Computed values

We ran r2SCAN+rVV10 shifted to the HSE06 gap on Nb2Cs5S4Cl9 (space group Immm, No. 71) and found that its refractive index at 589 nm (along a) is 1.98, its refractive index at 589 nm (along b) is 1.95 and its refractive index at 589 nm (along c) is 2.11.
When Nb2YO5N (space group P1, No. 1) is calculated with r²SCAN, the distance to the next valence band is 0.05 eV.
When PdBaP2O7 (space group Pnma, No. 62) is calculated with r²SCAN, the volume is 14.6 Å³ per atom.
When BiAgO2 (space group P6_3/mmc, No. 194) is calculated with r²SCAN, the volume is 18.4 Å³ per atom.